Task: estimate the r²SCAN result for Ca6Mg(CO3)7 in No. 148 (temperature: 300).
Answer: lattice thermal conductivity in its best direction at 300 K by the Boltzmann equation in r2SCAN 1.73 W/(m K), mean lattice thermal conductivity with one isotope of each element at 300 K by the Boltzmann equation in r2SCAN 1.68 W/(m K), share of the heat-carrying phonons' scattering that is by four-phonon collisions at 300 K by the Boltzmann equation in r2SCAN 34.0 %, free path beyond which half of the heat is carried at 300 K by the Boltzmann equation in r2SCAN 12.0 nm, lattice thermal conductivity along a at 300 K by the Boltzmann equation in r2SCAN 1.73 W/(m K) and lattice thermal conductivity along b at 300 K by the Boltzmann equation in r2SCAN 1.73 W/(m K)